crystal  symmetry  system  theory  mean radial displacement of the defect's first coordination shell (positive outward) [Å]  maximum host-atom displacement [Å]
MoSiC2  P63mc  neutral Mo vacancy, 32-atom cell  PBE  0.212  0.445
S3 Se2 Zn5  Cm, monoclinic  neutral V_Se defect (site 2 of 2), 30-site supercell  PBE  -0.209  0.681